First-principles data

At the HSE06 ΔSCF on r2SCAN+rVV10 geometries level, a C atom (in C7H6O; bonded to 3 C) of reacted benzaldehyde (inserted into a surface Si-N bond) on a-Si3N4 with 4.3 NH2/nm² and 4.3 NH/nm² (surface concentration Γ = 0.86 nm⁻²) (remark: its lab check passed, but had no case like this; one small patch, and a learned potential made the glass; the surface is metastable, as it has a lower form; other products may be lower) shows a C 1s binding energy (referenced to the vacuum level of the adsorbate-free surface, calibrated to one measured line) of 289.63 eV.